| compound | symmetry | case | method | remark | result |
|---|---|---|---|---|---|
| hexagonal niobium diboride | #191 | O at a vacancy trap on the B sublattice, O next to 1 B, including the vacancy's formation, O taken from O2 gas, removed B referred to the pure element | PBEsol on rescaled r²SCAN geometries | not checked against measurements; the real crystal is probably full of vacancies, unlike this ideal one | solution energy (without zero-point energy) 1.05 eV; solution energy (with zero-point energy from r2SCAN) 1.08 eV |
| TiN(111), with a full layer of O in the places of the next N, and H on one O in three | - | - | RPBE | an idealized termination | work function 3.57 eV |
| diffusion of the interstitial H along the Σ3 (112)[1-10] symmetric tilt grain boundary in L12 Al3Sc | - | - | RPBE | not checked against measurements | migration barrier (along [1-10]) 0.51 eV; migration barrier (along [11-1]) 0.63 eV; migration barrier in the easiest direction minus the bulk's 0.36 eV; migration barrier in the easiest direction minus the bulk's, plus the segregation energy -0.32 eV |
| hexagonal titanium carbosilicide | #194 | Na substitutional on Ti, the lowest of the inequivalent sites | RPBE on r²SCAN geometries | not checked against measurements | solution energy (against bulk Na and bulk Ti) 4.48 eV |
| OH-terminated α-cristobalite SiO₂(101), 4.9 single SiOH/nm² | - | reaction O-Sb(OEt)2* + Se(SiMe3)2 → O-Sb(OEt)(Se(SiMe3))* + SiMe3(OEt) (ligand swap with a co-reactant; following O-H* + Sb(OEt)3 → O-Sb(OEt)2* + EtOH; the grafted Sb is bonded to one O of the surface), 1.63 nm² cell | rev-vdW-DF2//r²SCAN+rVV10 | not checked against measurements; includes a rearrangement after desorption | desorption energy of the gaseous product -0.18 eV |
| the reaction OH* → H* + O* on Si-terminated IrSi(011) (axes b < a < c) precovered with 15.3 Si per nm² | - | 1.57 nm² cell | RPBE//rev-vdW-DF2 | the barrier may be too high, as the path starts above the reactants' lowest state; the surface itself rearranges; the layer is metastable | activation barrier from the adsorbed reactant 1.20 eV; energy of the transition state less that on the clean surface, both relative to the gas -0.46 eV |
| Ge wet-etch step modeled by Ge-Ge cleavage of the GeH₂(GeH₃)-GeH₃ cluster with F⁻(aq) | - | 4 further explicit waters, etchant at 1 mol/L, direct path with no adduct | LC-ωPBE-D3(BJ)/SMD//B3LYP-D4 | this method missed its lab check; no saddle was found, so a constrained structure stands in for it | Gibbs energy of the first transition state relative to the separated reactants (Ge-F forms and Ge-Ge breaks, 25 °C) 157.6 kJ/mol; Gibbs energy of the second transition state relative to the separated reactants (Ge-O forms, 25 °C) 155.3 kJ/mol |
| WO₂Cl₂* → WOCl₂* + O* on I-precovered, Si-terminated tetragonal WSi₂(112) (5.6 I/nm²) | - | 1.24 nm² cell | harmonic transition-state theory on optB88-vdW//rev-vdW-DF2 | the same calculation in rev-vdW-DF2 missed its lab check on clean surfaces' barriers; the surface itself rearranges; counts from the reactant's rearranged layer; the top may be too high, as its layer is in a higher form than the reactant's; may include a further rebuilding of the surface; may be too fast, as any rise to the separated fragments isn't counted | log10 of the reaction probability per collision from the gas (300 °C, if the layer doesn't block it) -1.8 |
| 4H-carborundum | #186 | complex formed by a Ti substitutional on Si and a S substitutional on C, 4H polytype, charge +1, Cs but nearly C3v symmetry, atom: the defect's S, with 3 Si and 1 Ti as neighbours | DFT-r2SCAN | - | on-site force constant (stiffest axis, with all other atoms held) 19.5 eV/Å²; on-site force constant (middle axis, with all other atoms held) 18.9 eV/Å²; on-site force constant (softest axis, with all other atoms held) 17.6 eV/Å² |
| interstitial H in a non-crystalline In-Sn-Zn mixed oxide (In:Sn:Zn = 4:1:1 by moles of metal) | - | 150-atom sample no. 1, Fermi level at the conduction band minimum, against ½H2 | DFT-r2SCAN | a learned potential made the glass; the activation energy is too high, to judge by measurements on In-Ga-Zn oxides | lowest formation energy plus long-range migration barrier (charge +1) -0.36 eV |
| fluorinated bixbyite Y2O3(111), with 3.1 F per nm² | - | ligand transfer F* + BCl3 → Cl* + BFCl2, which hands Cl to a top Y atom (originally bonded to 3 O and 3 F), 1.94 nm² cell | r²SCAN+rVV10 | - | Bader charge of the reacting Y atom at the transition state 2.20 e; Bader charge of the reacting F atom at the transition state -0.89 e; Bader charge of the reacting B atom at the transition state 2.19 e; Bader charge of the reacting Cl atom at the transition state -0.72 e |
| CH3CH(CH3)OH adsorbed on Si/Ti-terminated Ti5Si3(0001) | - | - | RPBE//rev-vdW-DF2 | the same calculation in rev-vdW-DF2 missed its lab check; the program warned about an electronic state | adsorption energy (negative if bound) -0.50 eV; formation energy (against CH4(g), H2O(g) and H2(g)) 2.09 eV |
| lanthanum- and gadolinium-doped Pca2_1 Hf₀.₅Zr₀.₅O₂ with the two dopants on 6.25% and 6.25% of the cation sites respectively and 3.12% of the O sites vacant for charge compensation | - | stress-free, one quasi-random Hf14Zr14La2Gd2O62 cell | DFT-r2SCAN | not checked against measurements; 4f levels left out | computed band gap (counting any defect levels) 4.23 eV |
| a 2-atom Re cluster on monolayer 1T-HfS2 | - | lowest form found, unreacted with the surface | r²SCAN+rVV10 | this method missed its lab check; rests on an intact structure that is metastable against reacting with the surface | binding energy per atom against isolated adatoms (positive if bound) -0.16 eV; energy to detach one atom as an isolated adatom -0.33 eV; energy per atom relative to the bulk metal 4.28 eV; binding energy per atom against free atoms (positive if bound) 3.68 eV |
| amorphous SiO2 on amorphous InGaZnO4 | - | In atom (bonded to 5 O at 2.08 to 2.20 Å; 3.4 Å from the defect's centre; 6.4 Å into the amorphous InGaZnO4 from the other interface) at an O vacancy with added 2 H (charge +4; 6.0 Å into the amorphous InGaZnO4 from the interface) in a stack | r²SCAN ΔSCF on HSE06 geometries | atoms' shifts narrowly missed their lab check; one small model of the interface; includes a wider rearrangement of the stack; an unsure alignment; the passivant doesn't stay bonded at the defect | core-level In 3d binding-energy shift (relative to the same atom without the defect) 0.87 eV |
| amorphous In-Ga-Zn-O (In:Ga:Zn = 1:1:4) | - | O atom (bonded to 1 In, 1 Ga and 2 Zn at 1.90 to 2.25 Å), defect-free, quenched sample 6 | r²SCAN with semicore states | such values missed their lab check; a learned potential made the glass | quadrupole coupling C_Q of ¹⁷O 3.01 MHz |
| H₂O₂/F⁻ oxidation of the Si-Si bond in the silicon cluster model SiH₂(OH)-SiH₃, in water | - | 3 further explicit waters, etchant at 1 mol/L, its parts already together, multistep oxidation | ωB97M-V/SMD//B3LYP-D4 | this method missed its lab check; the change with temperature is unreliable | Gibbs energy barrier at 80 °C (largest rise from the reactants or any minimum reached first) 70.2 kJ/mol; log10 of the Eyring rate per bond in s⁻¹ (80 °C, 1 mol/L of preassociated etchant) 2.5 |
| H₂* → 2 H* on Al-terminated Al₃Ti(110) with 17.1 Al atoms per nm² preadsorbed | - | 1.4 nm² cell | optB88-vdW//rev-vdW-DF2 | not checked against measurements | reaction energy (each species adsorbed separately) 0.15 eV |
| elementary step Ni(CO)₄* → Ni(CO)₃* + CO* on NiSi(111) (Ni/Si termination) precovered with 4.3 I per nm² | - | 1.16 nm² cell | r²SCAN+rVV10//rev-vdW-DF2 | the same calculation in rev-vdW-DF2 missed its lab check on clean surfaces' barriers | activation barrier from the adsorbed reactant 0.36 eV; energy of the transition state relative to the gas-phase reactant -0.08 eV |
| stibnite (diantimony trisulfide) | - | P substitutional on Sb, on the 4c site with 6 S neighbours at a mean 2.84 Å, with the pure elements as reservoirs | rev-vdW-DF2 with HSE06 band edges | a lower state may be missing; not checked against measurements | formation energy with Fermi level in mid gap 0.59 eV; most stable charge with Fermi level in mid gap 0.00 e |
| substitutionally Si-doped Σ5 (310)[001] symmetric tilt GB in fcc Cu | - | one Si atom per 0.20 nm² of boundary, pulled along its normal at 0 K with the lateral lattice held, 40-site bicrystal 3.6 Å across at its narrowest with boundaries 12 Å apart, strain counted from the clean bicrystal's length, tension positive | RPBE | - | normal stress (at 0% strain) 0.3 GPa; normal stress (at 3% strain) 4.6 GPa; normal stress (at 6% strain) 8.1 GPa; normal stress (at 9% strain) 10.8 GPa; normal stress (at 12% strain) 12.7 GPa; normal stress (at 12.75% strain) 13.1 GPa |
| Ta-doped Σ9 (114)[11̄0] symmetric tilt grain boundary in fcc Rh | - | substituting for Rh, 0.82 solute atoms per nm² | PBEsol + Landauer transport | the same calculation in r2SCAN missed its lab check on pure metals' clean boundaries; may not be converged | specific resistance added to the clean boundary's 0.040 fΩ m²; specific resistance 0.459 fΩ m²; mean electron reflection probability 52.0 %; Landauer conductance per area 1.132 ×10¹⁵ S/m² |
| CH₃C(O)O on the (100) surface of iridium | - | - | r²SCAN+rVV10//rev-vdW-DF2 | the same calculation in rev-vdW-DF2 missed its lab check | formation energy (against CH4(g), H2O(g) and H2(g)) 1.32 eV |
| HfO₂/Ge(001) stack | - | Ge atom (bonded to 1 F at 1.78 Å and 3 Ge at 2.45 to 2.46 Å; bonded to the added F; 0.7 Å into the Ge from the interface) at a Ge dangling bond (backed by three Ge) with added F (charge 0; 0.1 Å into the amorphous HfO2 from the interface) in a stack | PBEsol ΔSCF on HSE06 geometries | atoms' shifts narrowly missed their lab check; one small model of the interface; includes a wider rearrangement of the stack; atoms move off their sites | core-level Ge 2p binding-energy shift (relative to the mean line inside the Ge without the defect) -0.05 eV; initial-state part of the Ge 2p shift (relative to the mean line inside the Ge without the defect) -0.30 eV; final-state (screening) part of the Ge 2p shift (relative to the mean line inside the Ge without the defect) 0.25 eV |